DFT results

Crystal & Space group & System & Theory & Remark & Result \\
\hline
zinc-blende GeSi & F-43m & interstitial Zn, ordered model, neutral, 1e20 defects/cm³ & HSE06 (partly with r²SCAN force constants) + T-matrix and Boltzmann transport & the same calculation in r2SCAN missed its lab check; from a small supercell, whose images affect the defect strongly; the real, disordered material conducts heat much less well & κ_ph at 300 K for a 20 nm phonon-boundary scattering length 7.92 W/(m K); κ_ph at 300 K for a 100 nm phonon-boundary scattering length 15.9 W/(m K); κ_ph at 300 K for a 1000 nm phonon-boundary scattering length 28.2 W/(m K) \\
neutral Re atom in vacuum & - & lowest-energy spin-unrestricted solution found & scalar-relativistic r²SCAN & lacks spin-orbit coupling, which matters here & net number of unpaired spins 5 \\
cubic gallium antimonide (GaSb) & No. 216 & Y_Ga at the (110) APB, in the q = 0 charge state & r²SCAN (VASP) & - & Bader charge of Y at the site nearest the fault plane 1.6 e; closest yttrium–gallium contact at the position nearest the plane of the fault 2.783 Å; off-center displacement of Y at the site closest to the fault plane 0.22 Å; net atomic charge of Y from Bader analysis, far from the fault 1.7 e; distance from Y to its nearest Sb neighbor in the bulk-like region far from the fault 2.937 Å; off-center displacement of Y far from the fault 0.05 Å \\
the gas-phase ion-pair formation e⁻ + Sn(tBu)(NMe2) → Sn(tBu)⁺ + NMe2⁻ + e⁻ & - & - & B2GP-PLYP-D3(BJ)//ωB97X-D3(BJ) & not checked against measurements & thermodynamic threshold energy at 0 K 8.74 eV \\
gaseous Ru(OH)4⁻ & - & quartet, anion of: tetrahydroxoruthenium & PBE0-D3(BJ)//ωB97X-D3(BJ) & the doublet is spin-contaminated, so the true gap may differ much & E_el(doublet) − E_el(quartet) 0.58 eV \\
rhombohedral aluminum fluoride & - & Si_F & HSE06 & - & d_min(Si–Al), q = 0 2.32 Å; displacement of Si from the lattice site in charge state 0 0.86 Å; d_min(Si–Al), q = -1 2.33 Å; displacement of Si from the lattice site in charge state -1 1.07 Å; d_min(Si–Al), q = -2 2.29 Å; displacement of Si from the lattice site in charge state -2 1.05 Å \\
dissociation C7H6N2 ⇌ C7H5N2⁻ + H⁺ in water & - & ligand, in any protonation state: benzimidazole & LC-ωPBE-D3(BJ)/SMD//B3LYP-D4 with no outer waters and a literature proton hydration energy & the same calculation in ωB97M-V/SMD missed its lab check; the method's mean absolute error on like measurements is 3.8 log units & pK_a at 25 °C 19.1 \\
second intermediate in the aqueous oxidation of the Ge-Si bond of Ge(OSiH3)3-SiH3 (a cluster model of SiGe under its native oxide) by HO2⁻ & - & 3 further explicit waters, etchant at 1 mol/L, multistep oxidation; at this point: with the bond whole & ωB97M-V/SMD//B3LYP-D4 & - & Ge–Si(leaving group) Wiberg bond index 0.76; q_IAO(central Ge) 1.18 e; IAO charge on the leaving Si 0.68 e \\
removal of one neutral fluorine atom from RhF2Cl⁺ in vacuum to leave RhFCl⁺ & - & - & ωB97M-V//ωB97X-D3(BJ) & not checked against measurements; a ground state's spin is unsure & dissociation energy at 0 K 2.28 eV \\
orthorhombic nickel monosilicide (NiSi) & No. 62 & Ni diffusion via vacancies, self-diffusion, cell setting with b < a < c & optB86b-vdW on r²SCAN geometries & not checked against measurements; an upper bound; activation energies built on it missed their lab check & E_m (3D) 2.43 eV \\
oxidation by CH3COOOH in aqueous solution of the Si–Ge bond in SiGe under native oxide (modeled as a Si(OSiH3)2(GeH3)-GeH3 cluster) & - & stepwise oxidative pathway, 1 M etchant, 3 added explicit waters & PBE0-D3(BJ)/SMD//B3LYP-D4 & this method missed its lab check; the change with temperature is unreliable; ωB97M-V's barriers for Ge and SiGe are far above those from measured etch rates & per-bond log10 TST rate (rate in s⁻¹) for 1 M etchant at T = 80 °C 0.3 \\
the aqueous cleavage of the Si-N bond of Si(NHSiH3)F2-NHSiH3 (a cluster model of silicon nitride) by HF & - & 3 further explicit waters, etchant at 1 mol/L, an alternative to the lowest path found, associative path & r²SCAN-D4/SMD//B3LYP-D4 & this method missed its lab check; ωB97M-V's Si-N barriers are far below those from measured etch rates & Δ‡G at 25 °C (greatest increase from the reactants or any preceding local minimum) 33.5 kJ/mol \\